a-InZnO (In:Zn = 1:1), O atom (neighbours Zn at 1.94 Å (which has 4 O), Zn at 1.97 Å (4 O), In at 2.13 Å (6 O); 2.43 Å from the defect) at an O vacancy (charge +2; the missing O was bonded to 4 In; nearest metals In at 2.1 Å, In at 2.3 Å, In at 2.3 Å, In at 2.6 Å and Zn at 3.0 Å) by HSE06 ΔSCF on r²SCAN geometries (remark: not checked against measurements; a learned potential made the glass; without the cell's charged background, about 0.2 eV higher per unit of positive charge) -> O 1s BE shift vs. mean O BE of the defect-free film -0.70 eV
surface reaction C2H4_ads → CH2CH_ads + H_ads on single-crystal Ru(10-11) by RPBE//rev-vdW-DF2 (remark: not checked against measurements) -> reaction energy relative to isolated adsorbed species, without coadsorbate interactions -0.24 eV